Computed values

According to DFT (PBEsol), randomly distributed substitutional Al on Ta sites in Ta (tantalum metal) (space group Im-3m) (defect-to-lattice-site ratio 6.0:100) has a DOS at EF of 1.1 states/(eV atom).
According to r2SCAN meta-GGA, an isolated [100] nanowire with a diameter of 0.6 nm, made of TaP (tantalum monophosphide) (space group I4₁md) (wire stoichiometry Ta₃P₃, 6 atoms in the 1D unit cell) has a DOS at EF of 0.621 states/(eV atom).
According to PBEsol on rescaled r2SCAN geometries, an isolated 0.5 nm thick (100) slab of CuAl₂ (copper dialuminide) (space group I4/mcm) (atomic layers: 5, termination: Al on both faces, as-cut spacing to next Al layer: 1.09 Å) has a DOS at EF of 0.531 states/(eV atom).
According to r2SCAN on PBEsol geometries, randomly placed Al atoms on Zr sites in Al3Zr (space group I4/mmm) (D023 structure, 5.8 per 100 lattice sites, or 23% of the Zr sites) has a DOS at EF of 0.33 states/(eV atom).
At the RPBE on rescaled r2SCAN geometries level, an isolated [110] nanowire with a diameter of 1.2 nm, made of RhAl (rhodium aluminide) (space group Pm-3m) (wire stoichiometry Al₁₈Rh₁₈, 36 atoms in the 1D unit cell) (remark: a slightly lower magnetic state may exist) shows a DOS at EF of 0.684 states/(eV atom).
At the r2SCAN on PBEsol geometries level, anti-site disordering in Pd₂Si (dipalladium silicide) (space group P-62m) (LRO parameter 0.76, ordered = 1, random = 0) (remark: the lattice partly rebuilt itself on relaxing; a cell changed shape, which a film might not allow; not fully relaxed) shows a DOS at EF of 0.26 states/(eV atom) and an E − E_perfect per atom of 0.142 eV atom⁻¹.
At the r2SCAN meta-GGA level, a free-standing 3.08 nm thick (100) film of Ag (space group Fm-3m) (15 atomic layers) shows a DOS at EF of 0.272 states/(eV atom).
At the PBEsol + non-self-consistent spin-orbit coupling on rescaled r2SCAN geometries level, a free-standing 0.72 nm thick (0001) film of TaN (space group P-6m2) (5 atomic layers, both faces Ta-terminated) (remark: functionals differ widely on its moments) shows a DOS at EF of 0.590 states/(eV atom).